r2SCAN meta-GGA predicts that Mg$_{7}$Si$_{6}$PoF$_{42}$ (#148) has a D$_{calc}$ of 3.45 g/cm3, a formation energy with respect to competing phases of 23 meV atom⁻¹ and a cohesive energy of the solid of 4.87 eV per atom.